Simulation summary

## Ru2Al3 [No. 139], vacancy-assisted magnesium migration, occupying the Al lattice site, associated with a missing Al atom
PBEsol on r2SCAN geometries results
remark: not checked against measurements
binding energy of the solute–vacancy pair (positive values mean binding): 0.13 eV

## niobium carbide (NbC) [No. 225], vacancy-assisted titanium migration, occupying the Nb lattice site, associated with a missing Nb atom
optB86b-vdW on r2SCAN geometries results
remark: not checked against measurements
binding energy of the solute–vacancy pair (positive values mean binding): -0.06 eV

## zirconium diboride (ZrB2) [No. 191], vacancy-assisted gold migration, occupying the Zr lattice site, associated with a missing Zr atom
DFT (r2SCAN) results
remark: not checked against measurements; may not be converged with the cell's size
binding energy of the solute–vacancy pair (positive values mean binding): 0.65 eV

## niobium diboride (NbB2) [No. 191], vacancy-assisted iron migration, occupying the Nb lattice site, associated with a missing Nb atom
DFT (r2SCAN) results
remark: not checked against measurements; the ideal crystal is unstable in this method
binding energy of the solute–vacancy pair (positive values mean binding): 0.01 eV